Calculated properties

HSE06 predicts that Ir1 Ta7 (I4/mmm, No. 139) has an elastic tensor component C33 of 323.3 GPa, an elastic tensor component C44 of 94.09 GPa, a Voigt-Reuss-Hill Poisson ratio ν_VRH of 0.328, a longitudinal wave speed cL in a polycrystal of 4.460 km/s, an isotropic aggregate VS of 2.257 km/s and a Debye temperature from elastic constants of 291.1 K.
PBEsol predicts that Rb2TaMnF6 (Fm-3m) has a mean atomic volume of 15.6 Å3/atom.
r2SCAN+D3(BJ)-ATM gives Be1 Cd3 S4 (P-43m, No. 215) a mean atomic volume of 21.9 Å3/atom.
MS1 predicts that AlGa3S4Te2 (Cm) has a reciprocal of the direction-averaged inverse hole effective mass of 1.827 m0 and a mixing enthalpy with respect to I41md Ga2S2Te and I41md Al2S2Te of -0.828 meV atom⁻¹.
LDA predicts that Ag1 Al2 I1 S3 (Cm, No. 8) (remark: doubtful: it includes the strain energy of another functional's geometry) has an E_form of -0.91 eV atom⁻¹.
DD-r2SCANH gives Au2 Se3 Si1 (Cmc21, No. 36) a computed minimum direct energy gap of 2.696 eV.
PBEsol gives LiLuNiSn (F-43m) (-2% biaxial strain in the (001) plane) a lowest optical-branch frequency at the BZ center (negative for an imaginary mode) of 142.7 cm⁻¹.
LDA predicts that ordered Sn0.5Ge0.25Si0.25 (P-4m2, No. 115) has a compression modulus of 59 GPa.
r²SCAN predicts that Cd3ZnO4 (Pm) has an a of 5.603 Å, a length of lattice vector b of 3.491 Å, a cell length c of 6.149 Å, a volumetric mass density of 6.442 g/cm^3, an avg. NN distance rNN of 2.078 Å and a β (conventional cell) of 90.40 deg.
r²SCAN gives Ba3 In1 O1 (Pm-3m, No. 221) a mean atomic volume of 33.3 Å3/atom.
PET-MAD-S 1.6 (machine-learned potential) predicts that KAgF2 (P63/mmc) (remark: without LO-TO splitting) has a highest optical phonon frequency at Γ of 317 cm⁻¹.
optPBE-vdW predicts that Zr4SnGe (Imma) has an E_form of -0.52 eV atom⁻¹.
PET-MAD-S 1.6 (machine-learned potential) gives Ag1 Cu1 Hg1 S4 Sn1 (I-4, No. 82) (ε_biax = +2.25% in the (001) plane, all other strains zero) (remark: without LO-TO splitting) a highest optical phonon frequency at Γ of 297 cm⁻¹.
LDA gives chalcopyrite cadmium tin diarsenide (I-42d, No. 122) (-1.5% biaxial strain parallel to (100)) a mean atomic volume of 26.9 Å3/atom.
HSE06 gives 312 MAX phase Ti3C2Sn an E_form of -0.94 eV atom⁻¹.
HSE06 predicts that Cu1 Pt2 Zn1 (P4/mmm, No. 123) has an elastic tensor component C13 of 168.5 GPa, an elastic tensor component C33 of 209.0 GPa, an elastic tensor component C44 of 90.19 GPa, a Voigt-Reuss-Hill Poisson ratio ν_VRH of 0.345, a longitudinal wave speed cL in a polycrystal of 4.249 km/s and an isotropic aggregate VS of 2.065 km/s.